First-principles data

[LAK] Si2H2Cl4 [P21/c] (remark: doubtful): m_e* = 1.85 m_0